DFT results

Compound; Space group; Theory; Remark; ΔH_mix relative to ScZrN2 (P4/mmm) and GaZrN2 (P4/mmm) [meV atom⁻¹]
Sc2GaZr3N6; C2/m; LDA; doubtful: it includes the strain energy of another functional's geometry; 18.40